Computed values

[DFT-PBEsol] Mn diffusion along the Σ13 (510)[001] symmetric tilt grain boundary in fcc Cu (remark: the same calculation in r2SCAN missed its lab check): activation energy for migration of the Mn–vacancy pair on Cu sites along [001] = 1.15 eV, activation energy for migration of the Mn–vacancy pair on Cu sites along [15̄0] = 1.66 eV, migration energy of the Mn interstitial or interstitialcy along [001] = 0.72 eV, migration energy of the Mn interstitial or interstitialcy along [15̄0] = 2.03 eV